Simulation summary

| formula | symmetry | case | theory | remark | result |
|---|---|---|---|---|---|
| Sn3Pd4Sr2As | No. 115 | neutral tin-on-palladium antisite defect (Sn_Pd) (site 2 of 3), periodic cell with 30 atoms | DFT-PBEsol | - | near-Fermi-level density of states (DOS, window half-width ≈ 0.4 eV) 0.464 states/eV per atom |
| Au4Ti | No. 12 | nickel atom occupying a titanium lattice site (Ni_Ti), 1 of 6 replaced | DFT-HSE06 | - | substitution energy E_sub 1.87 eV |
| InSc2S | No. 166 | (11-20)-oriented surface, film 7.1 angstroms in thickness | DFT-PBEsol | - | electron work function 3.22 eV |
| SnAuZr6 | No. 200 | indium atom occupying a tin lattice site (In_Sn), 1 of 4 replaced | AM05 | - | near-Fermi-level density of states (DOS, window half-width ≈ 0.4 eV) 0.891 states/eV per atom |
| CuPt7 | No. 225 | antimony atom occupying a copper lattice site (Sb_Cu), 1 of 4 replaced | optB88-vdW | doubtful | near-Fermi-level density of states (DOS, window half-width ≈ 0.4 eV) 1.111 states/eV per atom |
| GaLa3Si | No. 11 | (010)-oriented surface, film 9.7 angstroms in thickness | DFT-HSE06 | - | electron work function 3.15 eV |
| KRbSe5 | No. 8 | - | HLE16 | - | orientationally averaged effective hole mass (harmonic average) 0.886 m_0 |
| AlPt2Co3 | No. 123 | - | DFT-r2SCAN | - | enthalpy of formation -0.20 eV/atom |
| AgPdSc | No. 63 | (001)-oriented surface, film 10.7 angstroms in thickness | DFT-PBEsol | - | electron work function 3.99 eV |
| NiNbTe5 | No. 11 | zinc atom occupying a nickel lattice site (Zn_Ni), 1 of 4 replaced | r2SCAN+rVV10 | - | near-Fermi-level density of states (DOS, window half-width ≈ 0.4 eV) 0.330 states/eV per atom |
| Zn4Sc5La | No. 123 | - | MACE-MPA-0 (machine-learned potential) | - | enthalpy of formation -0.28 eV/atom |
| fergusonite LuNbO4 | C2/c | La substituting for Lu, 1 in 4 | DD-RSH-CAM | - | computed largest spacing between adjacent energy levels near the Fermi level 6.494 eV; computed ε(lowest unoccupied) − ε(highest occupied) 6.494 eV |
| PtIrTi | No. 194 | (11-20)-oriented surface, film 8.7 angstroms in thickness | optB88-vdW | doubtful: it includes the strain energy of another functional's geometry | surface energy σ 2.12 J/m² |
| Sr2PtZn | P21/m | (010) surface, 4.4 Å film | DFT-r2SCAN | - | mean nearest-neighbor separation 2.707 angstrom; separation of the film's two opposite outermost atomic planes 2.665 angstrom; closest atom–atom distance 2.419 angstrom |
| ZnAgPdCa | No. 160 | - | DFT-PBEsol | - | enthalpy of formation -0.39 eV/atom |
| GaCdInF6 | No. 149 | neutral native fluorine interstitial (F_i), 27-atom supercell, referenced to the pure elements | DFT-HSE06 | doubtful: it includes the strain energy of another functional's geometry | formation energy E_f -2.01 eV |
| MgCd7Se4Te4 | Cm | close pair | r2SCAN+D3(BJ)-ATM | doubtful: it includes the strain energy of another functional's geometry | defect–defect interaction energy (negative if attractive) -0.229 eV |
| K2As3 | No. 69 | neutral arsenic vacancy (V_As) (site 1 of 2), periodic cell with 30 atoms | M08-HX | doubtful | computed largest spacing between adjacent energy levels near the Fermi level 1.988 eV |
| NbAu2Ag | P4/mmm | (110) surface, 8.1 Å film | PET-OMat-S (machine-learned potential) | - | surface energy σ 1.30 J/m² |
| Mg3N2 | P63/mmc | (10-10) surface, 12.0 Å film | HSE12 | doubtful: it includes the strain energy of another functional's geometry | surface energy σ 1.41 J/m² |
| SnTa2O6 | No. 12 | - | DFT-HSE06 | - | computed E_g (direct) 3.926 eV |
| WVTaSi6 | No. 42 | (010)-oriented surface, film 4.0 angstroms in thickness | r2SCAN+D3(BJ)-ATM | - | computed bandgap 0.00 eV |
| SrCa3Ge2 | Pmc21 | - | r2SCAN+D3(BJ)-ATM | - | enthalpy of formation -0.75 eV/atom |
| Zr2Rh2Ag | P4/mbm | - | DFT-HSE06 | doubtful | near-Fermi-level density of states (DOS, window half-width ≈ 0.2 eV) 0.602 states/eV per atom |
| Co3ZrSi2 | No. 12 | - | DFT-r2SCAN | - | a 14.75 angstrom; unit-cell parameter b 3.647 angstrom; c lattice constant 8.942 angstrom |
| Ga2In6NAs7 | No. 1 | - | DFT-r2SCAN | - | mean nearest-neighbour (NN) separation for indium 2.494 angstrom |
| SnPd2Se3 | No. 147 | neutral selenium vacancy (V_Se), 36-atom supercell, referenced to the pure elements | DFT-HSE06 | doubtful: it includes the strain energy of another functional's geometry | formation energy E_f 0.95 eV |
| ordered Sb2Se0.5Te2.5 | No. 8 | sulfur atom occupying a tellurium lattice site (S_Te) (site 3 of 5), 1 of 15 replaced | HSE06+D3(BJ) | - | computed largest spacing between adjacent energy levels near the Fermi level 0.349 eV; computed ε(lowest unoccupied) − ε(highest occupied) 0.349 eV |
| PbInClI2 | No. 63 | isolated sheet, 2-layer slab | DFT-HSE06 | - | computed bandgap 2.90 eV |
| PtFe2Mn | No. 139 | (100)-oriented surface, film 7.2 angstroms in thickness | DFT-PBEsol | not the ground state | surface energy σ 2.34 J/m² |
| Ga4AgAu3Ba2 | No. 21 | calcium atom occupying a barium lattice site (Ca_Ba), 1 of 6 replaced | DFT-HSE06 | - | near-Fermi-level density of states (DOS, window half-width ≈ 0.4 eV) 0.436 states/eV per atom |
| Pt3CaB | No. 162 | neutral native calcium interstitial (Ca_i), 30-atom supercell, referenced to the pure elements | DFT-PBEsol | - | formation energy E_f 4.31 eV |